Crystal & Space group & System & Theory & Remark & Result \\
\hline
AlB5N6 & P-62m & +3% uniaxial strain along [1-100], other dimensions held & LDA & - & hole mass (harmonic mean over directions) 1.011 m_e; energy relative to the unstrained cell 18.95 meV/atom; uniaxial stress, positive in tension 21.23 GPa \\
Li$_{4}$AsH & I4$_{1}$/a & uniaxially strained by -2.25% along [001], zero transverse strain & PW91 & - & hole mass (harmonic mean over directions) 1.024 m_e \\
HfSnSi2O8 & P2 & +2% biaxial strain in the (010) plane, other dimensions held & PBE & doubtful & hole mass (harmonic mean over directions) 2.873 m_e; energy relative to the unstrained cell 9.803 meV/atom \\
Mg$_{2}$Cd$_{2}$ZnHgTe$_{6}$ & C2 & (100) biaxial strain, ε = +1% & r2SCAN & - & hole mass (harmonic mean over directions) 0.257 m_e; energy relative to the unstrained cell 0.870 meV/atom; mean in-plane stress, positive in tension 0.412 GPa \\
CsAlSiO$_{4}$ & P6$_{3}$ & - & PBEsol & doubtful & hole mass (harmonic mean over directions) 1.799 m_e \\
B$_{4}$P$_{2}$AsSb & R3m & - & PBE & - & hole mass (harmonic mean over directions) 0.299 m_e; shear modulus (Hill average) 121.3 GPa; Young's modulus (Hill average) 278.8 GPa; elastic constant C11 302.3 GPa; elastic constant C12 50.85 GPa \\
InScSe$_{3}$ & P6$_{3}$/mmc & - & mBJ & - & hole mass (harmonic mean over directions) 0.224 m_e \\
ordered AlSe$_{0.5}$S$_{0.5}$ & - & nanosheet, +6% in-plane biaxial strain & PBEsol & doubtful & hole mass (harmonic mean over directions) 1.873 m_e \\
AgHgAsS$_{3}$ & Cc & - & LAK & - & hole mass (harmonic mean over directions) 1.054 m_e \\
PbSnSSe & Amm2 & - & GLLB-SC & - & hole mass (harmonic mean over directions) 0.188 m_e \\
ordered W$_{0.5}$Mo$_{0.5}$Se$_{0.25}$Te$_{1.75}$ & P3m1 & - & rev-vdW-DF2 & - & hole mass (harmonic mean over directions) 1.381 m_e \\
PbCdSSe & P3m1 & - & LDA & - & hole mass (harmonic mean over directions) 0.619 m_e \\
InGa$_{5}$P$_{6}$ & P3m1 & - & vdW-DF & - & hole mass (harmonic mean over directions) 0.223 m_e \\
ordered Sn$_{0.5}$Si$_{0.5}$O$_{2}$ & Pc & (001) biaxial strain, ε = +1% & PBEsol & doubtful & hole mass (harmonic mean over directions) 5.629 m_e \\
HfSn$_{3}$O$_{8}$ & Pmmm & - & PBE & - & hole mass (harmonic mean over directions) 1.610 m_e \\
BiInGa$_{2}$O$_{6}$ & R3 & - & r2SCAN & - & hole mass (harmonic mean over directions) 2.295 m_e \\